| Formula | Symmetry | Case | Functional | Remark | Result |
|---|---|---|---|---|---|
| oxidative addition Ru(CO)4(g) + HCl(g) → RuHCl(CO)4(g) | - | - | PBE0-D3(BJ)//ωB97X-D3(BJ) | the same calculation in ωB97M-V missed its lab check on transition metals' reaction enthalpies | enthalpy change of the reaction at 298 K -124.5 kJ/mol |
| 3C-SiC | F-43m, no. 216 | Pb(C), atoms exchanged with reservoirs of the pure elements | rev-vdW-DF2 with HSE06 band edges | not converged with the cell's size; not checked against measurements | formation energy with the Fermi level at midgap 9.49 eV; lowest-formation-energy charge state at midgap 1 e |
| aqueous-phase reaction in which HO2⁻ oxidizes the Ge-Ge bond of the germanium model cluster GeH(GeH3)(OH)-GeH3 | - | 3 additional explicit water molecules, 1 M etchant, single-step oxidation | PBE0-D3(BJ)/SMD//B3LYP-D4 | this method missed its lab check | Gibbs free energy of the reactant complex relative to the separated reactants at 25 °C 8.5 kJ/mol; Gibbs energy of the transition state relative to the separated reactants (2 Ge-O bonds form, Ge-Ge breaks, O-O breaks and H transfer, 25 °C) 72.9 kJ/mol; free energy of the product complex with respect to the isolated reactants at 25 °C -336.8 kJ/mol |
| Si(111) with a single hydrogen atom chemisorbed on each first-layer silicon atom | - | etch step (*Si)GeH2F + HCl(g) → *SiH + GeH2ClF(g) (HCl breaking the last Ge-Si back bond), A_cell = 1.15 nm² | transition-state theory on HSE06-D3(BJ)//r²SCAN+rVV10 with a CCSD(T) cluster correction | r2SCAN+rVV10 missed its lab check on barriers | log₁₀[r(1 Torr, 25 °C)/s⁻¹] for reaction from the gas phase (r per free site) -23.9; log₁₀[r(1 Torr, 250 °C)/s⁻¹] for reaction from the gas phase (r per free site) -12.7; log₁₀[r(1 Torr, 600 °C)/s⁻¹] for reaction from the gas phase (r per free site) -6.6; base-10 logarithm of the first-order rate constant in s⁻¹ for reaction of the adsorbed reactant at 25 °C -18.6; base-10 logarithm of the first-order rate constant in s⁻¹ for reaction of the adsorbed reactant at 250 °C -5.6; base-10 logarithm of the first-order rate constant in s⁻¹ for reaction of the adsorbed reactant at 600 °C 1.3 |
| aqueous Si–N bond cleavage by F⁻ at a Si(OH)-NH corner site of the Si4(NH)6 cage model of silicon nitride (other corners H-terminated) | - | plus 3 explicit H2O, etchant conc. 1 M, proceeding associatively | LC-ωPBE-D3(BJ)/SMD//B3LYP-D4 | this method missed its lab check | Gibbs free energy of the reactant complex relative to the separated reactants at 25 °C 17.1 kJ/mol; ΔG of TS1 for Si-F bond formation at 25 °C with respect to the separate reactants 49.9 kJ/mol; G_rel of the 1st intermediate (adduct, T = 25 °C, referenced to separated reactants) 36.5 kJ/mol; relative Gibbs energy of TS2 (hydrogen transfer, 25 °C, separated reactants as zero) 50.4 kJ/mol; ΔG of the second intermediate vs. separated reactants (adduct, 25 °C) 45.6 kJ/mol; free energy of the third transition state (Si-N bond breaking) with respect to the isolated reactants at 25 °C 52.7 kJ/mol |
| B + Os system (two neutral atoms in free space) | - | lowest potential curve found, separated-atom asymptote set to zero | scalar-relativistic LDA | not checked against measurements; lacks spin-orbit coupling, which matters here | pair potential V(r) at r = 0.7 Å 185.4 eV; pair potential V(r) at r = 0.8 Å 106.9 eV; pair potential V(r) at r = 0.9 Å 61.70 eV; pair potential V(r) at r = 1 Å 35.19 eV; pair potential V(r) at r = 1.1 Å 18.14 eV; pair potential V(r) at r = 1.2 Å 7.761 eV |
| gas-phase reaction SiH3(NHtBu) → SiH2 + tBuNH2 | - | - | PBE0-D3(BJ) | - | magnitude of the imaginary vibrational frequency at the first-order saddle point 1553 1/cm; interatomic distance between silicon and hydrogen in the transition state, for the bond that breaks 1.627 angstrom; interatomic distance between silicon and nitrogen in the transition state, for the bond that breaks 1.865 angstrom; d_TS(N-H), forming bond 1.371 angstrom |
| monoclinic HfO2 | P2_1/c, no. 14 | Nb(Hf), charge +1, atom: O with 1 Nb at 1.93 Å and 2 Hf at 2.13 to 2.21 Å, 1.9 Å from the defect | HSE06 ΔSCF on r²SCAN geometries | such values missed their lab check | O 1s core-level shift relative to the same site in the perfect crystal 0.70 eV; O 1s core-level binding energy shift relative to the average over O sites in the perfect crystal 0.44 eV |
| bare, unpassivated amorphous InGaZnO4 | - | O atom (bonded to C) of intact adsorbed CO, θ = 0.86 nm⁻² | r²SCAN ΔSCF on r²SCAN+rVV10 geometries | not checked against measurements; one small patch, and a learned potential made the glass; a bond of the surface opens | chemical shift ΔE_b of the oxygen 1s binding energy relative to oxygen bonded to carbon in CO vapour -6.05 eV; O 1s XPS shift due to initial-state effects, relative to C-bound O in CO vapor -2.75 eV; O 1s final-state shift (screening part only) vs. C-bonded O in CO(g) -3.30 eV |
| reaction Mo(NH3)(Cp)* → Mo(NH3)* + (Cp)* on Mo/N-terminated β-Mo2N(001) | - | - | harmonic transition-state theory on rev-vdW-DF2 | this method missed its lab check on barriers; DFT didn't follow the whole path | log10(k_f/s⁻¹) at 200 °C 4.2; log10(k_f/s⁻¹) at 300 °C 5.7; log10(k_f/s⁻¹) at 400 °C 6.7; log10 of the reverse reaction rate per site in s⁻¹ at unit coverages and 300 °C 4.3 |
| F + Cr system (two neutral atoms in free space) | - | lowest-energy state found, separate α and β spatial orbitals | scalar-relativistic r²SCAN | - | net number of unpaired electrons at 0.9 Å 1; net number of unpaired electrons at 1 Å 1; net number of unpaired electrons at 1.1 Å 5; net number of unpaired electrons at 1.2 Å 5; net number of unpaired electrons at 1.3 Å 5; net number of unpaired electrons at 1.4 Å 5 |
| an In vacancy near the interface of amorphous Al2O3 on amorphous In3GaZn2O8 | - | 2.3 Å into the amorphous In3GaZn2O8 from interface 1 | HISS | one site in one model; a metastable level in HSE06; the glass itself may hold the carrier; includes a wider rearrangement of the stack; the same calculation in HSE06 missed its lab check | -1/-2 CTL referenced to the VBM of amorphous In3GaZn2O8 2.74 eV; -2/-3 CTL referenced to the VBM of amorphous In3GaZn2O8 2.51 eV |